According to r²SCAN+rVV10, ZnBeSe2 (space group Pna21) has a modulus of rigidity of 41 GPa and a modulus of elasticity of 103 GPa. According to HSE06 with spin-orbit coupling where it matters, at 300 K, cadmium silicon diphosphide (space group Pna21) (carriers: holes) has a density of states effective mass of holes calculated with the HSE06 hybrid functional of 0.66 m_e. At the r2SCAN meta-GGA level, HfPd5Pb2 (space group I4/mmm) shows a volume per atom of 20 Å^3/atom. At the r2SCAN meta-GGA level, the H interstitial in CoIrGa2 (space group Fm-3m) shows a binding energy E_b of one inserted H atom of -1.01 eV, an effective volume of one added hydrogen atom of 5.0 Å^3 and a Δμ_tot of the cell upon incorporation of a single H atom of 0.07 Bohr magnetons. According to r²SCAN+rVV10, BiZnF7 (space group Pmma) has a volume per atom of 15 Å^3/atom. According to r²SCAN+U, Mg2Fe3RhO8 (space group R-3m) has an O₂ evolution overvoltage of 0.63 V, a reaction Gibbs energy ΔG of the OH-to-O step of 1.21 eV and a free energy of adsorption ΔG_ads of OH of 0.36 eV. According to DFT (PBEsol), a neutral O vacancy in AgPbRu2O7 (space group Imma) (O-rich) has an E_f of 1.2 eV. According to r²SCAN+rVV10, the neutral Ga vacancy in GaSi2As (space group R3m) has a net moment change per monovacancy (ΔM_vac) of 0.13 Bohr magnetons. According to r2SCAN meta-GGA, Fe9Zn (space group R-3m) has a bulk modulus B of 169 GPa. According to r²SCAN+rVV10, Zn5Te4Se (space group P3m1) has a volume per atom of 27 Å^3/atom. At the r²SCAN+rVV10 level, Cs2Ta2Te3S3 (space group P2221) shows a volume per atom of 32 Å^3/atom. According to r2SCAN meta-GGA, Ti4Nb2V2Re4Hg3 (space group Cmmm) has a net magnetization of 0.0 μ_B/atom. According to HSE06 hybrid DFT, TiO2 (space group I4/mmm) has a calculated minimum direct energy gap of 3.86 eV. As measured, TiO2 (anatase, I41/amd) has a smallest direct gap of 3.5 eV. At the r2SCAN meta-GGA level, the neutral Te vacancy in Be9Zn3As4Te6 (space group C222) (Te-rich) shows an E_f of 4.4 eV. At the r²SCAN+rVV10 level, Rb2VSe3 (space group Cmcm) shows a formation energy of -1.2 eV/atom. At the DFT (PBEsol) level, ZrSnO4 (space group P2/c) shows a modulus of rigidity of 72 GPa and a modulus of elasticity of 189 GPa. At the r2SCAN meta-GGA level, Hf5As4(11-22) (space group P63/mcm) shows a work function φ of 3.9 eV. According to r2SCAN meta-GGA, RhIr3Si2(210) (space group P21/m) has a work function φ of 5.1 eV. At the B3LYP level, Sn12Ge11SeO48 (space group P2/m) shows a calculated E_g (with SOC) of 2.52 eV, a density of 6.43 g/cm3 and an energy above the convex hull of competing phases of 111 meV atom⁻¹. At the r²SCAN+rVV10 level, MgZnGa2Al2Te2Se6 (space group P2) shows a modulus of rigidity of 23 GPa and a modulus of elasticity of 59 GPa. According to r²SCAN+D4, titanium(II) chloride(0001) (space group P63/mmc) has a valence band maximum below the vacuum level of 4.5 eV. According to HSE06+D3, BSBr (space group Pca21) has a calculated minimum direct energy gap of 4.14 eV, a calculated E_g (with SOC) of 3.95 eV, a density of 3.59 g/cm3 and an energy above the convex hull of competing phases of -31 meV atom⁻¹. According to r²SCAN+U+rVV10, the (10-13) surface plane of TlFe(CO3)(SeO3) (space group P31c) has an E_surf of 0.5 J/m^2. According to r2SCAN meta-GGA, Bi2CdO6 (space group P-31m) has a modulus of rigidity of 40 GPa and a modulus of elasticity of 106 GPa. At the r2SCAN meta-GGA level, the (001) surface of MoAs2Se (space group P-1) shows an E_surf of 0.5 J/m^2. At the r²SCAN+rVV10 level, potassium tetraoxotechnetate(VII) (space group Pbcn) shows a formation energy of -1.8 eV/atom. Experiment gives KTcO4 (I41/a) a formation enthalpy of -1035.1 kJ/mol (298 K). At the r2SCAN meta-GGA level, BaB5C2N2H3 (space group Pc) shows a density of 3.10 g/cm3, an energy above the convex hull of competing phases of 26 meV atom⁻¹ and an E_coh of 5.66 eV/atom. At the HSE06 hybrid DFT level, Ba7Bi2O12 (space group R32) shows a calculated band gap E_g of 3.1 eV. At the r2SCAN meta-GGA level, ScCu4Zn (space group F-43m) shows a density of 7.47 g/cm3, an energy above the convex hull of competing phases of -8 meV atom⁻¹, an E_coh of 3.74 eV/atom and a DOS at E_F of 0.47 per eV per atom. At the r2SCAN meta-GGA level, Mo6Ga2Ge7 (space group R-3) shows a net magnetization of 0.0 μ_B/atom. According to r²SCAN+U, II-Ni4Nb2O9 has a density of 5.90 g/cm3 and an energy above the convex hull of competing phases of 12 meV atom⁻¹. According to r2SCAN meta-GGA, ScHf7Pt8Ge8 (space group F-43m) has a modulus of rigidity of 58 GPa and a modulus of elasticity of 154 GPa.